Computed values

BaNb₈O₁₄ in Pbam, orthorhombic by r2SCAN meta-GGA → bandgap pressure coefficient αP 3.9 meV/GPa, calculated V(dE_g/dV) -0.74 eV, calculated direct band gap deformation potential ∂Eg,dir/∂ln V -1.05 eV, inverse volume compressibility 189 GPa
AuNpO₅ in C2/m, monoclinic by r2SCAN + spin-orbit coupling → SOC-induced valence-band spin splitting 0.00 meV, valence-band spin-splitting constant 0.00 eV Å, spin-orbit-induced spin splitting in the conduction band 0.00 meV, spin-splitting strength α in the conduction band 0.00 eV Å